According to r²SCAN+rVV10, one HCl molecule in non-crystalline SiO2 (at one cell's lowest site, centred 3.21 Å from the nearest atom of the undisturbed glass, closest contact H to O 2.01 Å, at rest) (remark: a learned potential made the glass) has a net Bader charge on the molecule of 0.00 e, a molecular bond length d of 1.293 angstrom, a max. atomic displ. (host atoms) of 0.12 angstrom and a ΔE_strain of the amorphous host of 0.03 eV.